Computed values

Q: What does r²SCAN+D3(BJ) give for KNa3H2O2Cl2 (Pm) (remark: doubtful)?
A: The directionally averaged hole effective mass (harmonic mean) is 5.285 m₀.

Task: estimate the HLE16 result for cubic ordered Cs0.5Rb0.5VN2 (F-43m, no. 216) (remark: doubtful).
Answer: directionally averaged hole effective mass (harmonic mean) 0.309 m₀

Task: estimate the DFT (PBEsol) result for trigonal CaCd7O8 (P3m1, no. 156) (remark: doubtful: the gap is so narrow that the bands may be inverted).
Answer: directionally averaged hole effective mass (harmonic mean) 0.210 m₀

Q: What does DFT-LDA give for tetragonal ordered Ba0.5Sr0.5Au2O2 (I-4m2, no. 119)?
A: The directionally averaged hole effective mass (harmonic mean) is 0.279 m₀.

Q: What does DFT (r2SCAN) give for triclinic Mg2ZnIn2Se6 (P1, no. 1)?
A: The directionally averaged hole effective mass (harmonic mean) is 0.555 m₀, the GH is 17.30 GPa, the Young's modulus (Voigt–Reuss–Hill average) is 44.70 GPa, the highest Γ-point phonon frequency of the simulation cell is 319.8 cm^-1, the ΔH_mix relative to Zn3In2Se6 (R3) and Mg3In2Se6 (R3) is 1.821 meV atom⁻¹ and the VRH Poisson's ratio is 0.291.

Task: estimate the DFT (r2SCAN) result for hexagonal MgCoMn3O8 (P6_3mc, no. 186) (remark: not the ground state; doubtful).
Answer: directionally averaged hole effective mass (harmonic mean) 6.769 m₀

Task: estimate the AM05 result for orthorhombic strontium carbonate (Imm2, no. 44) (remark: doubtful).
Answer: directionally averaged hole effective mass (harmonic mean) 3.530 m₀

Task: estimate the r²SCAN+D3(BJ) result for GeBiTe2Se (C2).
Answer: directionally averaged hole effective mass (harmonic mean) 0.383 m₀, highest Γ-point phonon frequency of the simulation cell 299.9 cm^-1 and ΔH_mix relative to GeBiTe3 (P-31m) and GeBiSe3 (P-31m) 7.464 meV atom⁻¹

Task: estimate the DFT (r2SCAN) result for hexagonal ThIn2F6 (P-62m, no. 189).
Answer: directionally averaged hole effective mass (harmonic mean) 1.227 m₀ and highest Γ-point phonon frequency of the simulation cell 439.6 cm^-1

Task: estimate the vdW-DF-C09 result for rhombohedral RbAuF6 (R-3, no. 148).
Answer: directionally averaged hole effective mass (harmonic mean) 4.610 m₀, GH 15.81 GPa, Young's modulus (Voigt–Reuss–Hill average) 40.39 GPa, stiffness matrix element C11 56.05 GPa and stiffness matrix element C12 20.94 GPa

Task: estimate the DFT (r2SCAN) result for SiGe9 (R3m).
Answer: directionally averaged hole effective mass (harmonic mean) 0.075 m₀

Task: estimate the TASK result for trigonal Li2AlO2F (P-3m1, no. 164) (remark: doubtful).
Answer: directionally averaged hole effective mass (harmonic mean) 1.216 m₀

Q: What does HSE12s give for tetragonal Cs2AgF5 (P4/mmm, no. 123) (remark: doubtful)?
A: The directionally averaged hole effective mass (harmonic mean) is 1.366 m₀.

Q: What does DFT (PBEsol) give for CuAl3N2S2 (P-4m2) (remark: doubtful)?
A: The directionally averaged hole effective mass (harmonic mean) is 1.288 m₀.

Task: estimate the DFT (r2SCAN) result for rhombohedral CaB2ZrO6 (R-3c, no. 167).
Answer: directionally averaged hole effective mass (harmonic mean) 2.247 m₀

Q: What does LMBJ give for LiTaIrAl (F-43m)?
A: The directionally averaged hole effective mass (harmonic mean) is 0.291 m₀.

Q: What does DFT (r2SCAN) give for MgZnBe2Se4 (I-4)?
A: The directionally averaged hole effective mass (harmonic mean) is 0.539 m₀, the highest Γ-point phonon frequency of the simulation cell is 503.9 cm^-1 and the ΔH_mix relative to MgBeSe2 (I-42d) and ZnBeSe2 (I-42d) is 6.164 meV atom⁻¹.

Q: What does SCAN give for AgAlSiSe4 (I-4)?
A: The directionally averaged hole effective mass (harmonic mean) is 0.921 m₀.

Task: estimate the DFT (PBEsol) result for rhombohedral CsCP (R3m, no. 160) (remark: doubtful).
Answer: directionally averaged hole effective mass (harmonic mean) 1.712 m₀

Task: estimate the DFT (r2SCAN) result for rhombohedral TlYTe2 (R3m, no. 160).
Answer: directionally averaged hole effective mass (harmonic mean) 0.251 m₀

Task: estimate the MS1 result for monoclinic Lu2C3N6 (C2/m, no. 12) (remark: doubtful).
Answer: directionally averaged hole effective mass (harmonic mean) 1.428 m₀

Q: What does DFT (r2SCAN) give for monoclinic Rb2KTlI4 (P2/m, no. 10) (remark: doubtful)?
A: The directionally averaged hole effective mass (harmonic mean) is 1.747 m₀.

Task: estimate the WC result for trigonal InGa5P3As3 (P3m1, no. 156).
Answer: directionally averaged hole effective mass (harmonic mean) 0.157 m₀

Q: What does r²SCAN+rVV10 give for monoclinic Mo3S2SeTe3 (Cm, no. 8)?
A: The directionally averaged hole effective mass (harmonic mean) is 1.115 m₀.

Q: What does DFT (PBEsol) give for trigonal SrCd2F6 (P-31m, no. 162)?
A: The directionally averaged hole effective mass (harmonic mean) is 3.664 m₀, the GH is 19.04 GPa, the Young's modulus (Voigt–Reuss–Hill average) is 51.69 GPa, the stiffness matrix element C11 is 96.72 GPa, the stiffness matrix element C12 is 60.61 GPa and the stiffness matrix element C13 is 52.92 GPa.

Q: What does r²SCAN+D4 give for monoclinic BaAgIBr2 (C2/m, no. 12)?
A: The directionally averaged hole effective mass (harmonic mean) is 0.945 m₀ and the highest Γ-point phonon frequency of the simulation cell is 148.7 cm^-1.

Q: What does r²SCAN+SOC give for monoclinic CsRbThSrS4 (P2/m, no. 10) (remark: doubtful)?
A: The directionally averaged hole effective mass (harmonic mean) is 0.914 m₀.

Task: estimate the GAM result for tetragonal Cs5AuO2Te (P4/mmm, no. 123) (remark: doubtful).
Answer: directionally averaged hole effective mass (harmonic mean) 2.007 m₀

Q: What does AM05+U give for monoclinic Sc2MnNbO7 (Cm, no. 8) (remark: doubtful)?
A: The directionally averaged hole effective mass (harmonic mean) is 2.891 m₀.

Q: What does AK13 give for Sr2AuAs (R3m)?
A: The directionally averaged hole effective mass (harmonic mean) is 1.851 m₀.

Q: What does SCAN give for monoclinic ordered Rb0.5K0.5O (C2/c, no. 15) (remark: doubtful)?
A: The directionally averaged hole effective mass (harmonic mean) is 8.047 m₀.

Task: estimate the LMBJ result for trigonal Pd3PtAg2S6 (P-3m1, no. 164) (remark: doubtful).
Answer: directionally averaged hole effective mass (harmonic mean) 1.707 m₀